Computed values

- Cs3CuF5 (cesium copper fluoride) (P4/mbm, tetragonal): PBE average volume per atom 23.9 Å³/atom
- Hf2ZrTiO8 (hafnium zirconium titanium oxide) (Pmm2, orthorhombic), at 1.5 GPa: LDA average volume per atom 10.3 Å³/atom
- HfTaNb2N4 (hafnium tantalum niobium nitride) (C2/m, monoclinic), -2% uniaxial strain along [100]: PET-OMat-S (machine-learned potential) ΔE vs. the undeformed cell 3.125 meV per atom, uniaxial stress (tension positive) -4.426 GPa
- GeSc2Te4, sheet, +2.4% biaxial strain in its plane: r2SCAN (remark: doubtful) E_vac − EF 4.87 eV